DFT results

* Cr3SiTi2 (space group R-3m): r²SCAN Drude plasma energy ħΩ_p 4.02 eV, root-mean-square Fermi velocity 3.00 ×10⁵ m/s, electrical resistivity times electron MFP 9.86 ×10⁻¹⁶ Ω m², ħω_p,min 3.91 eV, maximum Drude plasma frequency 4.07 eV, resistivity–mean free path product along the best axis 9.61 ×10⁻¹⁶ Ω m²
* NaO3RbSe (space group P-3m1): r²SCAN electron density-of-states effective mass 1.9 m₀, effective density of states for electrons at room temperature 6.5e+19 per cm³, CB1–CB2 separation 0.89 eV, effective mass of holes 4.6 m₀, density-of-states mass md* for holes 14 m₀, effective DOS Nv (T = 300 K) 1.3e+21 per cm³